Computed values

At the transition-state theory on optB88-vdW//r2SCAN+rVV10 level, the reaction C4H9S* → C4H8 + SH* at a full inhibitor layer of butanethiol (bound by BuSH → C4H9S* + H*; 0.7 per nm²) on a-SiO2 in the dried state (surface concentration of free OH: 1.4/nm²) with Si sites that are strained and exposed (1.45 nm² cell) (remark: r2SCAN+rVV10 missed its lab check on layers' densities and losses; one patch of a glass that a learned potential made; the slab has a lower form) shows a log10 of net reaction events per site per second at 150 °C, disregarding competing reactions of -11.8, a log10 of net reaction events per site per second at 250 °C, disregarding competing reactions of -6.8, a log10 of net reaction events per site per second at 350 °C, disregarding competing reactions of -3.4 and a log10 of net reaction events per site per second at 450 °C, disregarding competing reactions of -0.9.